DFT results

| Compound | Space group | Functional | Result |
|---|---|---|---|
| Mn7SiO12 | I41/acd | r²SCAN+U | Bader partial charge averaged over Mn sites 1.81 e; Bader partial charge averaged over Si sites 3.32 e; Bader partial charge averaged over O sites -1.33 e |
| C14H10N4O6Zn | P-1 | r²SCAN+rVV10 | Bader partial charge averaged over Zn sites 1.39 e; Bader partial charge averaged over C sites 0.57 e; Bader partial charge averaged over O sites -1.26 e; Bader partial charge averaged over N sites -1.29 e; Bader partial charge averaged over H sites 0.34 e |
| Cs2KTlAs2 | Ibam | r²SCAN+rVV10 | Bader partial charge averaged over Cs sites 0.70 e; Bader partial charge averaged over K sites 0.72 e; Bader partial charge averaged over Tl sites 0.26 e; Bader partial charge averaged over As sites -1.19 e |
| Ca2IrPtAl4 | Amm2 | DFT (r2SCAN) | Bader partial charge averaged over Ca sites 1.39 e; Bader partial charge averaged over Ir sites -4.28 e; Bader partial charge averaged over Pt sites -3.82 e; Bader partial charge averaged over Al sites 1.33 e |
| Cu2 Mg1 Y2 | Cmmm, No. 65 | DFT (r2SCAN) | Bader partial charge averaged over Y sites 1.45 e; Bader partial charge averaged over Mg sites 0.26 e; Bader partial charge averaged over Cu sites -1.58 e |
| Ge2 Si1 Sr2 | C2/m, No. 12 | DFT (r2SCAN) | Bader partial charge averaged over Sr sites 1.33 e; Bader partial charge averaged over Ge sites -0.99 e; Bader partial charge averaged over Si sites -0.69 e |
| Ba1 O18 V13 | P-1, No. 2 | r²SCAN+U | Bader partial charge averaged over Ba sites 1.65 e; Bader partial charge averaged over V sites 1.76 e; Bader partial charge averaged over O sites -1.36 e |
| Mn1 Nb2 Ti3 | P21/m, No. 11 | DFT (r2SCAN) | Bader partial charge averaged over Ti sites 0.74 e; Bader partial charge averaged over Nb sites -0.48 e; Bader partial charge averaged over Mn sites -1.25 e |